First-principles data

With HSE06, we obtain for PbGe7O16 (P1) (no spin) a ρ of 4.14 g/cm3.